Computed values

hexagonal TlCdZr₁₂C₆Te₄ (P6̄) was studied in r2SCAN, where its lowest zone-center optical phonon frequency equals 60 cm⁻¹ and its ω_max(Γ) without LO-TO splitting equals 530 cm⁻¹.

Within r2SCAN, tetragonal Al₁₆HgNi₃₁Hf₁₆ (I4̄m2) is found to have a lowest zone-center optical phonon frequency of 40 cm⁻¹ and an ω_max(Γ) without LO-TO splitting of 318 cm⁻¹.

Within r2SCAN+rVV10, cubic Ba₂K₂Te₃ (I2₁3) is found to have a lowest zone-center optical phonon frequency of 52 cm⁻¹ and a maximum phonon frequency ω_max at Γ (with NAC) of 146 cm⁻¹.

M-type TaGdO₄ (C2/c) was studied in r2SCAN, where its lowest zone-center optical phonon frequency equals 106 cm⁻¹.

Within r2SCAN+rVV10, Mg10Cd4SnTe16 (Imm2) is found to have a lowest zone-center optical phonon frequency of 29 cm⁻¹ and a maximum phonon frequency ω_max at Γ (with NAC) of 293 cm⁻¹.